Calculated properties

Compound; Symmetry; Case; Theory; Remark; Result
hexagonal Rb₂Se₂; #189; chlorine incorporated on the selenium sublattice (ClSe), Wyckoff site 4h, x = 1/3, y = 2/3, z = 0.2; r²SCAN+rVV10 with HSE06 band edges; -; "unpaired-spin count for q = +1 0.00; unpaired-spin count for q = 0 1; unpaired-spin count for q = -1 0.00"
BaCaO2; Pnma; Ca on Ba's site; r²SCAN with HSE06 band edges; -; "unpaired-spin count for q = +1 1; unpaired-spin count for q = 0 0.00"
2H delafossite silver aluminate; -; silver-site vacancy (VAg); r²SCAN with HSE06 band edges; -; "unpaired-spin count for q = 0 1; unpaired-spin count for q = -1 0.00"
ScSbTe3; Pnma; Cr on Sc's site; r²SCAN+rVV10 with HSE06 band edges; -; "unpaired-spin count for q = 0 3; unpaired-spin count for q = -1 4"
YWN3; C2/c; Y on W's site; r²SCAN with HSE06 band edges; -; "unpaired-spin count for q = +3 0.00; unpaired-spin count for q = +2 1; unpaired-spin count for q = +1 0.00; unpaired-spin count for q = -3 0.00"
sillimanite (Al2SiO5); Pnma; Co on Al's site, site 4a at 0 0 0; r²SCAN with HSE06 band edges; -; "unpaired-spin count for q = +1 1; unpaired-spin count for q = 0 0.00; unpaired-spin count for q = -1 3"
orthorhombic CsCdP₃O₉; #62; cesium self-interstitial (Csᵢ); r²SCAN with HSE06 band edges; further charges may be stable; "unpaired-spin count for q = +1 0.00; unpaired-spin count for q = 0 1"
Ca4Ta2O9; P21/c; Cl on O's site, site 4e at 0.17 0.17 0.55; r²SCAN with HSE06 band edges; further charges may be stable; "unpaired-spin count for q = +1 0.00; unpaired-spin count for q = 0 1"
beta-tin tetraborate; -; beryllium incorporated on the boron sublattice (BeB), Wyckoff site 4b, x = 0.25, y = 0.82, z = 0.91; r²SCAN with HSE06 band edges; further charges may be stable; "unpaired-spin count for q = 0 1; unpaired-spin count for q = -1 0.00"
Ruddlesden-Popper Sr₂HfO₄; #139; oxygen-site vacancy (VO), 4e site (0, 0, 0.16); r²SCAN with HSE06 band edges; "further charges may be stable; The perfect crystal gains by a distortion that a defect or a carrier set off in another calculation, so it is probably unstable at 0 K, and these numbers are for the undistorted form"; "unpaired-spin count for q = +2 0.00; unpaired-spin count for q = +1 1; unpaired-spin count for q = 0 0.00"
tetragonal BeZnSi₂P₄; #82; cerium incorporated on the zinc sublattice (CeZn); r²SCAN with HSE06 band edges; -; "unpaired-spin count for q = +2 0.00; unpaired-spin count for q = +1 1; unpaired-spin count for q = 0 2"
wolframite-type InVO4; P2/c; In vacancy; r²SCAN with HSE06 band edges; -; "unpaired-spin count for q = +3 0.00; unpaired-spin count for q = +2 1; unpaired-spin count for q = +1 2; unpaired-spin count for q = -3 0.00"
rhombohedral Cu₄SnP₁₀; #160; phosphorus-site vacancy (VP), Wyckoff site 9b, x = 0.17, y = 0.83, z = 0.33; r²SCAN with HSE06 band edges; -; "unpaired-spin count for q = +1 0.00; unpaired-spin count for q = 0 1"
tetragonal AgAlSiSe₄; #82; aluminum-site vacancy (VAl); r²SCAN+rVV10 with HSE06 band edges; further charges may be stable; "unpaired-spin count for q = +2 1; unpaired-spin count for q = +1 0.00; unpaired-spin count for q = -1 0.00; unpaired-spin count for q = -2 1; unpaired-spin count for q = -3 0.00"
topaz-type Al₂GeO₄F₂; -; antimony incorporated on the germanium sublattice (SbGe); r²SCAN with HSE06 band edges; -; "unpaired-spin count for q = +1 0.00; unpaired-spin count for q = 0 1; unpaired-spin count for q = -1 0.00"
α-Ga₄GeO₈; -; nitrogen incorporated on the oxygen sublattice (NO), site multiplicity 4, Wyckoff letter i, coordinates 0.11, 0, 0.7; r²SCAN with HSE06 band edges; -; "unpaired-spin count for q = +1 0.00; unpaired-spin count for q = 0 1; unpaired-spin count for q = -1 0.00"